DFT results

the study of a defect (r2SCAN, against HSE06's band edges) predicts that a H interstitial defect (H_{i}) in GaB26As27 (F-43m) has a defect formation energy E_f (EF at midgap, most favorable chemical potentials) of 2.93 eV.
r2SCAN+rVV10 predicts that K2VSbSe2S3 (P2_1) has a mass density of 3.23 g/cm³ and a cohesive energy per atom of 3.68 eV/atom.
r2SCAN+rVV10 predicts that the (31-1) face of LiLa3SnTe3 (Cc) (remark: may be polar) has a surface energy of 0.71 J m-2.
HSE06 predicts that Al2Cr3O12 (Pbcn) has a calculated direct band gap of 3.63 eV.
r2SCAN+rVV10 gives Ba2HgSe2 (P4/nmm) an enthalpy of formation of -1.84 eV/atom.
r²SCAN predicts that TaRe4N3 (P-6m2) has a magnetic moment of 0.00 μB per atom.
PET-MAD gives Re23OsAl24Si24 (Amm2) (temperature: 1200) a spread in axial thermal expansivity (largest minus smallest) from 300 to 1200 K, by molecular dynamics with a foundation-model potential of 2.7 ppm/°C.
r²SCAN gives NaPb8Sn18Te27 (Fm-3m) an atomic volume of 33.0 Å³/atom.
r²SCAN gives the (312) face of CuAl2-type FeSn2 a vacuum work function of 4.25 eV.
r²SCAN predicts that GeSi6N4 (P2_1) has a mass density of 3.11 g/cm³, a decomposition energy (negative if stable) of 153 meV/atom and a cohesive energy per atom of 5.30 eV/atom.
r²SCAN predicts that the (001) face of LiScHf4Zr15O39 (P1) has a surface energy of 1.21 J m-2.
r²SCAN predicts that ScHfSi4 (Amm2) has a calculated bandgap energy of 0.00 eV.
the study of a defect (r2SCAN, against HSE06's band edges) predicts that a H interstitial defect (H_{i}) in CdTiO3 (R3c) has a defect formation energy E_f (EF at midgap, most favorable chemical potentials) of 0.43 eV.
r²SCAN predicts that Na2ScRhSi4O12 (P2/c) has a shear elastic modulus of 67 GPa and a Young modulus of 170 GPa.
r2SCAN+U gives Sc7W3O20 (P2_12_12) (element: O) a formation energy of a surface O vacancy of 1.66 eV.
r²SCAN gives the (001) surface of Mg2Ti2Ru (I4/mmm) a surface energy of 0.70 J m-2.